DFT results

According to r2SCAN, SrRh3Cu2 (P6/mmm) has an EFG tensor eigenvalue V_zz for Cu of -3.30 ×10²¹ V/m², an asymmetry parameter η of the Cu EFG tensor of 0.00, a Cu quadrupolar coupling magnitude of 17.5 MHz and a highest pure quadrupole resonance frequency of copper of 8.77 MHz.
At the r2SCAN level, Y4AuGaO (Cmcm) shows a volume-normalized absorption cross section of a small nanosphere in water (400–700 nm) of 20 μm²/μm³ and a volume-normalized absorption cross section of a small nanosphere in water (700–1350 nm) of 4.4 μm²/μm³.
According to r2SCAN, Au2ZrSn (P4/mmm) has an average Bader volume per Au atom of 22.0 Å3, an average Bader volume per Zr atom of 14.4 Å3 and an average Bader volume per Sn atom of 20.4 Å3.
At the HSE06 level, LuCrO4 (I4122) shows a maximum absolute local magnetic moment on Cr (atomic-sphere integration) of 0.80 μB.
At the r2SCAN+rVV10 level, CsRb2BAs2 (C2/c) shows an As 4s-band center vs. VBM (occupied states) of -9.49 eV, a 4p orbital population per As atom (occupied states) of 4.2 and an As 4p-band center vs. VBM (occupied states) of -1.43 eV.
According to r2SCAN+U shifted to the HSE06 gap, Ag2Co3(P2O7)2 (P-1) has a n (λ = 589 nm, E at 24° to c) of 1.78, a refractive index at 589 nm in a direction 17° from the b axis of 1.79 and a refractive index at 589 nm for light polarized at 28° to a of 1.81.
According to r2SCAN, Sr2Pd21As6 (Fm-3m) has a reflectivity at 450 nm of 46 %, a reflectivity at 550 nm of 53 %, a reflectivity at 633 nm of 58 % and a reflectivity at 650 nm of 59 %.
At the r2SCAN level, HfTi3Bi3 (R-3) shows a 6p orbital population per Bi atom (occupied states) of 3.7 and a barycentre of the filled part of the Bi 6p band referenced to the Fermi energy of -2.97 eV.
According to r2SCAN+U, Ca2MnTiO6 (I4/m) has a splitting between the top valence band and the next same-spin band of 0.00 eV.
According to HSE06, FeGeOS (Pca21) has a calculated bandgap of 2.1 eV.
At the r2SCAN+rVV10 level, Rb2CeNpS4 (P2/m) shows a m*_DOS (electrons) of 0.99 m₀, a N_C (300 K) of 2.5e+19 per cm³, a ΔE to next CB (same spin) of 0.02 eV, a hole density-of-states effective mass of 25 m₀, an effective density of states for holes at T = 300 K of 3.1e+21 per cm³ and a splitting between the top valence band and the next same-spin band of 0.41 eV.
At the r2SCAN + SOC level, Y3AsO6 (Cmc21) shows a spin-splitting energy ΔE (VB) of 0.00 meV and a spin splitting of the conduction band of 0.00 meV.